- Ca5N2S2 [C2/m]: vdW-DF3-opt2 volume 20 Å³/atom
- FrCsMn₂Br₆ [P6̄m2]: r2SCAN (remark: not the ground state) volume 34 Å³/atom
- Co₁₀CuNi [Cm]: r2SCAN volume 11 Å³/atom
- Fe₄Pt₂Pd₂Ni [C2/m]: PET-OMat-S (machine-learned potential) volume 14 Å³/atom
- Cu₄In₄Te₃SeS₄ [P1]: B3LYP+SOC volume 27 Å³/atom
- Mn₄ZnGaC₂ [P6̄m2]: PBEsol volume 11 Å³/atom
- Ti₂MoC₂N [Imm2]: TM volume 10 Å³/atom
- Ca₆Si₂NF [Fm3̄m]: r2SCAN volume 22 Å³/atom
- Li₃Ag₄Au₄ [Cm]: r2SCAN volume 16 Å³/atom
- TiTa₅Pt₂ [P4̄m2]: LDA volume 16 Å³/atom
- ZnIn2SiN4 [I-42m]: PBEsol (remark: doubtful: it relaxed to a cell whose proportions differ from the given one's by over 8%) volume 13 Å³/atom
- NiPd₂Si₄ [C2/m]: MACE-MPA-0 (machine-learned potential) volume 15 Å³/atom